Computed values

At the one-shot HSE06 on r2SCAN+rVV10 orbitals and geometries level, a free-standing HfO2 slab (parent phase: polar orthorhombic Pca21, orientation: (011), cation layers: 8) (polar axis c, 1×2 cell, with 1 × (O²⁻ added on the positive face and O²⁻ taken off on the negative face) per 74 Å² cell) (remark: not checked against measurements) shows a surface energy σ (mean of both faces) of 1.59 J m⁻², a ΔE vs. bulk monoclinic (P21/c) of 533.7 meV per cation and a bulk energy difference ΔE, parent phase minus monoclinic (P21/c) phase of 71.9 meV per cation.

At the HSE06 on r2SCAN+rVV10 geometries level, a free-standing ZrO2 slab (parent phase: polar orthorhombic Pca21, orientation: (100), cation layers: 6) (polar axis c, with 2 HF taken up on each face per 26 Å² cell) (remark: not checked against measurements) shows a surface energy σ (mean of both faces, relative to the crystal and free HF at 0 K) of -0.80 J m⁻², an E_form from bulk monoclinic P21/c and free molecular HF at 0 K of -150.6 meV per cation, a bulk energy difference ΔE, parent phase minus monoclinic (P21/c) phase of 62.7 meV per cation and a mean HF uptake energy per molecule, relative to the adsorbate-free film (negative if downhill) of -1.743 eV.